r2SCAN predicts that Pd6AuAl in C2/m, No. 12 has an atomic volume of 15.0 Å³ per atom.

the study of adsorption in BEEF-vdW (on RPBE's structures) predicts that the (010) surface of Sr2Rh3 in Cmce (slab: large) has a σ_BEEF-vdW(ΔE_ads(H)) of 0.08 eV, a BEEF-vdW ensemble standard deviation of the CH3 adsorption energy of 0.18 eV and a BEEF-vdW ensemble uncertainty in the adsorption energy difference between H and CH3 of 0.24 eV.

r2SCAN gives RuIrSiP in P2_1/c, No. 14 a net magnetic moment μ of 0.00 μB/atom.

r²SCANh predicts that ZnGa14GeN16 in P-4m2, No. 115 has a calculated electronic band gap of 1.62 eV.

r²SCAN+rVV10 predicts that Ac3MgIr in Imm2 has a net magnetic moment μ of 0.00 μB/atom.

HSE06 predicts that Hg2Mo2O7 in P-1 has a calculated lowest direct bandgap of 2.82 eV and a calculated fundamental gap including spin–orbit effects of 2.82 eV.

r²SCAN+rVV10 predicts that alpha-scandium oxide hydroxide has a formation energy from the elements of -2.86 eV/atom. As measured, ScO(OH) (orthorhombic) has a formation enthalpy of -1093.3 kJ/mol (298 K).

r2SCAN gives a dilute solid solution of lanthanum in LaAg35 in P-6m2, No. 187 a ΔV per solute atom of 18.9 Å3.

r2SCAN predicts that Cu12Sb4Se13 in I-43m (remark: the magnetic order is undecided) has a net magnetic moment μ of 0.06 μB/atom.

r2SCAN predicts that HgCd2ZnO4 in Pmn2_1, No. 31 has a calculated density of 7.52 g cm⁻³, an energy relative to competing phases of 94 meV per atom and a cohesive energy (E_coh) of 2.99 eV/atom.

DD-RSH-CAM predicts that berlinite (aluminum orthophosphate) in P3_121, No. 152 has a calculated electronic band gap of 10.95 eV. When AlPO4 (phase not stated) is measured, the optical gap is 8.1 eV.

HSE06 predicts that Mg4Sc5In3S16 in P2, No. 3 has a calculated lowest direct bandgap of 2.94 eV and a calculated fundamental gap including spin–orbit effects of 2.92 eV.

r²SCAN+rVV10 predicts that a neutral I vacancy in Cs4AgI3 in P4/mmm (remark: unsure) has a vacancy-induced change in total magnetic moment of 0.00 μ_B.

r²SCAN, harmonic predicts that Sr2IrTaO6 in P2_1/c, No. 14 has a minimum optical phonon frequency at q = 0 (r2SCAN, imaginary given as negative) of 75 cm⁻¹, a highest Γ-point phonon frequency without LO-TO splitting (r2SCAN) of 838 cm⁻¹, a lowest wavenumber of the cell-doubling phonons calculated with r2SCAN (negative if imaginary) of 51 cm⁻¹, a largest imaginary phonon frequency (r2SCAN, given as negative, 0 if none) of 0 cm⁻¹, a max. phonon freq. (r2SCAN) of 840 cm⁻¹ and a first moment of the normalized r2SCAN phonon density of states of 324 cm⁻¹.

r2SCAN predicts that a (100) slab of CaNd2Os3Si9 in I4mm, No. 107 has an E_vac − E_F of 4.15 eV.

HSE06 gives Ga8O11F2 in C2/m a calculated electronic band gap of 4.36 eV.